Within r²SCAN, RhTaO4 (space group I41md) is found to have a κL along the highest-κ direction at room temperature (r2SCAN, BTE) of 15.69 W m-1 K-1.